Al3 Pd2 (#164), Pd on Al's site paired with one Al vacancy by r2SCAN + transition-state theory with r2SCAN vibrations (remark: this method missed its lab check on diffusion in compounds; its lowest form is 2 × Al vacancy plus Pd interstitial; a lower path may exist) → log10 of the defect's own diffusion coefficient in cm²/s at 300 °C (along c) -12.3
scandium trialuminide (Al<sub>3</sub>Sc) (#221), vacancy-mediated W diffusion, occupying the Al lattice site, associated with a missing Al atom by DFT (r2SCAN) → Bader charge of W (at the transition state) -1.95 e, magnetic moment of W (at the transition state) 0.0 μB, relaxation volume (at the transition state) -1.3 Å³, shortest W-Al distance (at the transition state) 2.53 Å, shortest W-Sc distance (at the transition state) 2.76 Å
bulk MgCl<sub>2</sub> crystal (R-3m), etch reaction MgCl2(s) + 2 iPrOH(g) → Mg(OiPr)2(g) + 2 HCl(g) by RPBE//r2SCAN+rVV10 (remark: only r2SCAN+rVV10 has a lab check's verdict) → overall reaction energy per atom removed 3.31 eV
amorphous oxide of In and Zn in the atomic ratio 1:2, metal atom (of those within 4 Å) whose 1s level changes most at interstitial H (charge +1) by r2SCAN ΔSCF (remark: not checked against measurements; a learned potential made the glass; without the cell's charged background, about 0.2 eV higher per unit of positive charge; some sites aren't minima in HSE06; some sites include a lasting rearrangement of the glass) → core-level Zn 2p binding-energy shift (relative to its element's mean in the defect-free film, mean over 4 sites where that is Zn) 0.39 eV, core-level Zn 2p binding-energy shift (relative to its element's mean in the defect-free film, lowest of 4 sites where that is Zn) 0.00 eV, core-level Zn 2p binding-energy shift (relative to its element's mean in the defect-free film, highest of 4 sites where that is Zn) 0.55 eV
6-cation-layer free-standing (10-10) slab of hexagonal wurtzite ZnO (P63mc), lateral cell dimensions optimized, as-cut areas used, no adsorbates by r2SCAN+rVV10 (remark: not checked against measurements) → mean cation Bader charge in cation layer 1 (counted from the surface, mean of both faces) 1.25 e, mean cation Bader charge in cation layer 2 (counted from the surface, mean of both faces) 1.26 e, mean cation Bader charge in cation layer 3 (counted from the surface, mean of both faces) 1.27 e
gas-phase dissociative ionization e⁻ + CH2NMe2 → NMe2 + CH2⁺ + 2 e⁻, parent molecule: dimethylaminomethyl radical by B2GP-PLYP-D3(BJ)//ωB97X-D3(BJ) (remark: not checked against measurements) → thermochemical threshold energy at 0 K 14.33 eV
the gas-phase reaction SnMe3(acac) → SnMe3 + acac, acac: acetylacetonato by a collision-limit estimate on CCSD(T)//PBE0-D3(BJ) (remark: not checked against measurements) → log10 of an upper bound on the high-pressure rate constant in s⁻¹ (200 °C) -15.3, log10 of an upper bound on the high-pressure rate constant in s⁻¹ (300 °C) -9.2, log10 of an upper bound on the high-pressure rate constant in s⁻¹ (400 °C) -4.9
Si dangling bond (backed by two Si and one O) near the interface of SiO2 on Si(001) (model 3), distance from interface 2 into the Si: 0.8 Å by hybrid DFT (HSE06) (remark: one site in one model; this method missed its lab check) → isotropic Si-29 hyperfine coupling of the atom with the most spin (charge state 0) -477.7 MHz
ruthenocene on clean Ru(0001), coverage 0.99 per nm², reacted: split into RuC10H9 (on Ru) and H (on Ru), 2 Ru-C and 1 C-H bonds opened by rev-vdW-DF2 (remark: the same calculation in r2SCAN+rVV10 missed its lab check; other products may be lower) → reactive adsorption energy from the gas (negative if exothermic) -2.28 eV
neutral Mn atom interacting with a neutral Tl atom in vacuum, lowest electronic state found, relative to the separated-atom limit by scalar-relativistic ωB97M-V (remark: not checked against measurements; lacks spin-orbit coupling, which matters here) → interaction energy (1 Å apart) 183.2 eV, interaction energy (1.1 Å apart) 121.4 eV, interaction energy (1.2 Å apart) 81.79 eV, interaction energy (1.3 Å apart) 55.44 eV, interaction energy (1.4 Å apart) 37.66 eV, interaction energy (1.5 Å apart) 25.30 eV
ligand redistribution TaCl<sub>5</sub>(g) + BH<sub>3</sub>(g) → TaHCl<sub>4</sub>(g) + BH<sub>2</sub>Cl(g) by r2SCAN-D4//ωB97X-D3(BJ) (remark: not checked against measurements) → reaction enthalpy at 298 K 25.0 kJ/mol
Cl adatom on Mo(110) precovered with 8.0 N atoms per nm², slab area 1.12 × 10⁻¹⁴ cm² per cell by rev-vdW-DF2 → shortest bond from adsorbate Cl to surface Mo 2.49 Å
amorphous InGaZnO<sub>4</sub> quenched at 270 K/ps, O atom (bonded to 2 In and 1 Zn; 3.26 Å from the defect) at an O vacancy holding one H (charge +1; as H on metal; the missing O was bonded to 1 In and 3 Zn; nearest metals Zn at 1.9 Å, Zn at 1.9 Å, Zn at 2.3 Å, In at 2.4 Å and Ga at 3.6 Å) by DFT (r2SCAN) (remark: not checked against measurements; a learned potential made the glass; without the cell's charged background, about 0.2 eV higher per unit of positive charge; with the core hole its sign may differ) → initial-state O 1s binding-energy shift (relative to its element's mean in the defect-free film) -0.23 eV, initial-state O 1s binding-energy shift (relative to the same atom without the defect) 0.11 eV
gaseous CrO2(NH2)2, name: diamidodioxochromium by ωB97X-D3(BJ) (remark: a structure keeps a stray imaginary mode) → Hirshfeld charge on the Cr atom 0.76 e, Hirshfeld charge on each O atom -0.31 e, Hirshfeld charge on each amido ligand -0.07 e
Si(111), H-capped at every top Si atom, with Br in place of 5.2 H per nm², reaction H(surface) + 1/2 Br2(g) → Br(surface) + 1/2 H2(g), periodic surface cell, 1.15 nm² in area by r2SCAN+rVV10 (remark: this method missed its lab check on metals) → mean reaction energy (from zero up to this coverage) -1.42 eV
the sublimation 1/2 Cu2(C10H17N2)2(s) → CuC10H17N2(g) (C10H17N2 has SMILES CC1(C)CC2CC(C)(C)[N-]C2=N1), molecular crystal, space group Pbca, 4 formula units per primitive cell by rev-vdW-DF2 (remark: this method missed its lab check on differences between like compounds; probably too high, as the crystal has no thermal expansion or disorder) → sublimation entropy at 298 K and 1 bar 234 J/(mol K)
ruthenium atom replacing platinum in a free-standing 1T-PtSe<sub>2</sub> monolayer by rev-vdW-DF2 (remark: not checked against measurements) → formation energy when neutral (from hcp Ru and fcc Pt) 1.38 eV
gas-phase electron-impact dissociative ionization LaF<sub>3</sub> + e⁻ → F⁺ + LaF<sub>2</sub> + 2e⁻ by ωB97M-V//ωB97X-D3(BJ) (remark: not checked against measurements) → thermochemical threshold energy at 0 K 24.17 eV
hydroxylated tetragonal SrTiO3(001), SrO-ended, with 3.3 OH that bridge two Sr and 3.3 lattice OH per nm², band of the bend of OH bonded to two Sr (mixed with the skeletal bend at OH bonded to two Sr and Ti; 5 modes per cell), 1.2 nm² cell by r2SCAN+rVV10 (remark: such values missed their lab check in r2SCAN+rVV10; the real surface's full reconstruction is left out) → harmonic wavenumber of the band's lowest mode 452 cm-1, harmonic wavenumber of the band's highest mode 482 cm-1
Ga3 Pd7 (#12), r2SCAN-optimized geometry with lattice parameters b < c < a by LAK → mean Fermi velocity 6.14 ×10⁵ m/s
gas-phase dissociative ionization e⁻ + Se(iPr) → Se⁺ + iPr + 2 e⁻ by r2SCAN-D4//ωB97X-D3(BJ) (remark: not checked against measurements) → thermochemical threshold energy at 0 K 12.22 eV
perovskite SrTiO3 with 3 Ba for Sr in 4 formula units, lowest arrangement found, (001) film at -2% biaxial strain, space group P4mm, pseudocubic axes a ≤ b by r2SCAN+rVV10 (remark: not checked against measurements; for one orientation of the dopants; omits the quantum motion that keeps real SrTiO3 non-polar; includes local shifts around the defects) → mean polar displacement of Ti along a 0.000 Å, mean polar displacement of Ti along b 0.000 Å, mean polar displacement of Ti along c 0.183 Å
amorphous In-Ga oxide (In:Ga = 2:1), O atom (bonded to 3 In and 1 Ga; 3.88 Å from the defect) at interstitial H (charge -1; as H on metal; nearest metals In at 1.9 Å, In at 1.9 Å, Ga at 2.5 Å, Ga at 2.6 Å and In at 3.2 Å) by HSE06 on r2SCAN geometries (remark: such values missed their lab check; a learned potential made the glass; usually not the lowest form at this charge; includes a lasting rearrangement of the glass) → quadrupole coupling C_Q of ¹⁷O 2.82 MHz
O vacancy with added 2 F near the interface of Al2O3 on GaN(0001), Ga-face (0001) GaN/a-Al<sub>2</sub>O<sub>3</sub> interface 1, 0.8 Å into the Al<sub>2</sub>O<sub>3</sub> by HISS (remark: one site in one model; not checked against measurements) → binding energy (positive if bound) relative to 2 free F atoms (charge 0 before and after) 10.79 eV, binding energy (positive if bound) relative to 2 free F atoms (Fermi level at the CBM of GaN) 10.79 eV